| compound | space group | system | theory | result |
|---|---|---|---|---|
| ordered In₀.₅Al₁.₅NAs | P3m1, no. 156 | in the GaAl₃N₂As₂ lattice | HSE06 | density of electronic states g(E) within roughly 0.2 eV on either side of the Fermi level 0.052 states/eV per atom |
| V₂Ni₃ | I4/mmm, no. 139 | - | BEEF-vdW | density of electronic states g(E) within roughly 0.2 eV on either side of the Fermi level 1.088 states/eV per atom; Voigt–Reuss–Hill shear modulus 71.31 GPa; E_VRH 190.7 GPa; elastic modulus C11 335.0 GPa; elastic modulus C12 87.61 GPa; elastic modulus C13 157.4 GPa |
| LiRh₂Mg | Fm3̄m, no. 225 | - | GAM | density of electronic states g(E) within roughly 0.2 eV on either side of the Fermi level 1.225 states/eV per atom; mean Fermi velocity ⟨vF⟩ 3.163 10⁵ m/s; Voigt–Reuss–Hill shear modulus 34.10 GPa; E_VRH 90.53 GPa; elastic modulus C11 114.0 GPa; elastic modulus C12 74.25 GPa |
| ScPtPdIn | F-43m | - | LDA | density of electronic states g(E) within roughly 0.2 eV on either side of the Fermi level 0.482 states/eV per atom; mean Fermi velocity ⟨vF⟩ 6.611 10⁵ m/s |
| Mg₄YSc₃Ir₂ | Amm2, no. 38 | -2.25% biaxial (010) strain at constant perpendicular cell length | HSE06 | density of electronic states g(E) within roughly 0.2 eV on either side of the Fermi level 0.307 states/eV per atom; total energy per atom referenced to zero strain 9.412 meV atom⁻¹; ⟨σ∥⟩ (tension positive) -3.220 GPa |
| ordered SnS₀.₅SeTe₀.₅ | P3m1, no. 156 | - | rVV10 | density of electronic states g(E) within roughly 0.2 eV on either side of the Fermi level 0.268 states/eV per atom; Voigt–Reuss–Hill shear modulus 13.77 GPa; E_VRH 36.57 GPa; elastic modulus C11 74.36 GPa; elastic modulus C12 38.12 GPa; elastic modulus C13 22.70 GPa |
| PbGe₆Si | P3m1, no. 156 | - | MS2 | density of electronic states g(E) within roughly 0.2 eV on either side of the Fermi level 0.131 states/eV per atom |
| PbSi₂CGe₂ | Imm2, no. 44 | in the SnSi₂CGe₂ lattice | PBEsol | density of electronic states g(E) within roughly 0.2 eV on either side of the Fermi level 0.288 states/eV per atom |
| In₂Al₂N₃As | Pmm2, no. 25 | - | optB88-vdW | density of electronic states g(E) within roughly 0.2 eV on either side of the Fermi level 0.121 states/eV per atom |
| Sr₂Pd | I4/mcm, no. 140 | - | r2SCAN | density of electronic states g(E) within roughly 0.2 eV on either side of the Fermi level 0.458 states/eV per atom; direction-averaged Drude plasma frequency 2.497 eV; ab-plane unscreened plasma frequency 2.344 eV; ħω_p,c 2.777 eV; direction-averaged resistivity scaling figure of merit (ρ0λ) 36.12 10⁻¹⁶ Ω m²; basal-plane ρλ 44.33 10⁻¹⁶ Ω m² |
| MgYScPd2 | I-4m2 | - | PBEsol | density of electronic states g(E) within roughly 0.2 eV on either side of the Fermi level 0.811 states/eV per atom |
| Rh5Cd | P4/mmm | -1.2% uniaxial strain along [110] | r2SCAN+rVV10 | density of electronic states g(E) within roughly 0.2 eV on either side of the Fermi level 1.229 states/eV per atom; total energy per atom referenced to zero strain 1.657 meV atom⁻¹; uniaxial normal stress (compression negative) -3.064 GPa |
| HfAgNiCu | Pmmm | - | MS-PBEl | density of electronic states g(E) within roughly 0.2 eV on either side of the Fermi level 0.583 states/eV per atom; mean Fermi velocity ⟨vF⟩ 4.653 10⁵ m/s |
| MoZn₂ | R3̄m, no. 166 | in the MoPd₂ lattice | BEEF-vdW | density of electronic states g(E) within roughly 0.2 eV on either side of the Fermi level 0.569 states/eV per atom; mean Fermi velocity ⟨vF⟩ 4.741 10⁵ m/s |
| Hf₂Cu | P4/mmm, no. 123 | - | HSE06 | density of electronic states g(E) within roughly 0.2 eV on either side of the Fermi level 0.848 states/eV per atom |
| MgHfPd₂ | Fm3̄m, no. 225 | - | WC | density of electronic states g(E) within roughly 0.2 eV on either side of the Fermi level 0.587 states/eV per atom; mean Fermi velocity ⟨vF⟩ 5.948 10⁵ m/s |